According to PBEsol on r²SCAN+rVV10 geometries, a free-standing (110) film of 6 cation layers cut from non-polar orthorhombic (Pbcn) Hf0.5Zr0.5O2 (indexed on a 5.0 × 5.7 × 5.2 Å cell, Hf and Zr in alternate planes, bare) (remark: not checked against measurements) has an E_surf (mean of both faces) of 1.41 J m-2, an E − E(bulk monoclinic P21/c) of 434.8 meV per cation, a bulk energy of the parent phase with respect to monoclinic P21/c bulk of 146.6 meV per cation and an abs. face-to-face vacuum-level offset of 0.01 eV.
At the r²SCAN on r²SCAN+rVV10 geometries level, a slab model of the orthorhombic Pca21 ZrO2 (111) surface (free-standing, 3 cation layers) (c as the polar axis, 1×2 slab, 1 O²⁻ removed from the negative side and placed on the positive side in each 92 Å² cell) (remark: not checked against measurements) shows an E_surf (mean of both faces) of 1.26 J m-2, an E − E(bulk monoclinic P21/c) of 650.3 meV per cation, a bulk energy of the parent phase with respect to monoclinic P21/c bulk of 50.0 meV per cation, an energy change relative to the bare film per pair of surface charges added (negative = favorable) of -0.356 eV and a vacuum level offset ΔE_vac (positive polar face minus negative polar face) of 0.12 eV.
According to one-shot HSE06 on r²SCAN+rVV10 orbitals and geometries, a free-standing (110) film of 5 cation layers cut from monoclinic (P21/c) HfO2 (bare) (remark: not checked against measurements) has an E_surf (mean of both faces) of 1.73 J m-2 and an E − E(bulk monoclinic P21/c) of 819.1 meV per cation.
According to one-shot HSE06 on r²SCAN+rVV10 orbitals and geometries, a freestanding (100)-oriented rutile TiO2 (P42/mnm) film 6 cation layers thick ((2×2) cell, 5 H2O(ads)/54 Å² on each side) (remark: the same calculation in r2SCAN+rVV10 missed its lab check) has an E_surf (mean of both faces, relative to the crystal and free H2O at 0 K) of -0.34 J m-2 and an E_ads per H2O on the clean slab (negative if exothermic) of -0.739 eV.